Computed values

zinc blende AlN with Ca on 2.08% of the cation sites and O on 2.08% of the anion sites, stress-free, one quasi-random Al47CaN47O cell | DFT (PBEsol) (remark: not checked against measurements) | ΔE relative to wurtzite: 49.9 meV per formula unit
magnesium and hafnium co-doped zinc blende Al<sub>0.67</sub>Sc<sub>0.33</sub>N, 4.17 at.% Mg and 4.17 at.% Hf on the cation sublattice, fully relaxed, single Al<sub>28</sub>Sc<sub>16</sub>Hf<sub>2</sub>Mg<sub>2</sub>N<sub>48</sub> SQS | DFT (LDA) (remark: not checked against measurements) | ΔE relative to wurtzite: 122.2 meV per formula unit
layered hexagonal (held flat) ZnO with Se on 8.33% of the anion sites, stress-free, Zn48O44Se4 cell | r2SCAN+rVV10 (remark: not checked against measurements) | ΔE relative to wurtzite: 173.7 meV per formula unit
NaCl-type ZnO with 4.17% Na and 4.17% Al substitution on the cation sublattice, fully relaxed, single Zn<sub>44</sub>Na<sub>2</sub>Al<sub>2</sub>O<sub>48</sub> SQS | r2SCAN+rVV10 (remark: this method missed its lab check) | ΔE relative to wurtzite: 121.0 meV per formula unit
NaCl-type ZnO with 8.33% Na and 8.33% In substitution on the cation sublattice, fully relaxed, single Zn<sub>40</sub>Na<sub>4</sub>In<sub>4</sub>O<sub>48</sub> SQS | HSE06 on r2SCAN+rVV10 geometries (remark: the same calculation in r2SCAN+rVV10 missed its lab check) | ΔE relative to wurtzite: 155.7 meV per formula unit
layered hexagonal Al<sub>0.75</sub>Sc<sub>0.25</sub>N alloyed with Mg and Hf (8.33% and 8.33% of the cation sublattice, respectively), flat layers imposed, fully relaxed, single Al<sub>28</sub>Sc<sub>12</sub>Hf<sub>4</sub>Mg<sub>4</sub>N<sub>48</sub> SQS | DFT (PBEsol) (remark: not checked against measurements) | ΔE relative to wurtzite: 17.3 meV per formula unit
NaCl-type AlN with 25% Mg and 25% Zr substitution on the cation sublattice, fully relaxed, single Al<sub>24</sub>Mg<sub>12</sub>Zr<sub>12</sub>N<sub>48</sub> SQS | DFT (LDA) (remark: the same calculation in r2SCAN+rVV10 missed its lab check) | ΔE relative to wurtzite: 35.1 meV per formula unit
layered hexagonal polymorph of Al<sub>0.75</sub>Sc<sub>0.25</sub>N (kept unbuckled) containing 2.08% silicon in its cation sublattice and 2.08% carbon in its anion sublattice, fully relaxed, single Al<sub>35</sub>Sc<sub>12</sub>SiCN<sub>47</sub> SQS | DFT (PBEsol) (remark: not checked against measurements) | ΔE relative to wurtzite: 88.2 meV per formula unit
layered hexagonal (held flat) AlN with Sr on 4.17% of the cation sites and Zr on 4.17% of the cation sites, stress-free, one quasi-random Al44Sr2Zr2N48 cell | DFT (LDA) (remark: not checked against measurements) | ΔE relative to wurtzite: 195.0 meV per formula unit
layered hexagonal (held flat) GaN with Sr on 4.17% of the cation sites and Ge on 4.17% of the cation sites, stress-free, one quasi-random Ga44Sr2Ge2N48 cell | DFT (r2SCAN) (remark: not checked against measurements) | ΔE relative to wurtzite: 485.8 meV per formula unit
ZnO:Co (4.17 cat%), layered hexagonal structure with the layers fixed flat, fully relaxed, single Zn<sub>46</sub>Co<sub>2</sub>O<sub>48</sub> SQS | DFT (r2SCAN) (remark: not checked against measurements; a structure has almost no gap, so the k-mesh may be too coarse) | ΔE relative to wurtzite: 119.3 meV per formula unit
layered hexagonal (held flat) Al0.67Sc0.33N with Mg on 4.17% of the cation sites and Si on 4.17% of the cation sites, stress-free, one quasi-random Al28Sc16Si2Mg2N48 cell | DFT (LDA) (remark: not checked against measurements) | ΔE relative to wurtzite: 29.2 meV per formula unit
NaCl-type AlN with 25% Be and 25% Si substitution on the cation sublattice, fully relaxed, single Al<sub>24</sub>Be<sub>12</sub>Si<sub>12</sub>N<sub>48</sub> SQS | DFT (LDA) (remark: the same calculation in r2SCAN+rVV10 missed its lab check) | ΔE relative to wurtzite: 428.6 meV per formula unit
layered hexagonal GaN alloyed with Sr and Ti (25% and 25% of the cation sublattice, respectively), flat layers imposed, fully relaxed, single Ga<sub>24</sub>Sr<sub>12</sub>Ti<sub>12</sub>N<sub>48</sub> SQS | HSE06 on r2SCAN+rVV10 geometries (remark: not checked against measurements) | ΔE relative to wurtzite: 281.0 meV per formula unit
layered hexagonal AlN alloyed with Ga and Y (8.33% and 8.33% of the cation sublattice, respectively), flat layers imposed, fully relaxed, single Al<sub>40</sub>Ga<sub>4</sub>Y<sub>4</sub>N<sub>48</sub> SQS | r2SCAN+rVV10 (remark: not checked against measurements) | ΔE relative to wurtzite: 246.6 meV per formula unit
zinc blende AlN with Sr on 8.33% of the cation sites and Zr on 8.33% of the cation sites, stress-free, one quasi-random Al40Sr4Zr4N48 cell | r2SCAN+rVV10 (remark: not checked against measurements) | ΔE relative to wurtzite: 51.2 meV per formula unit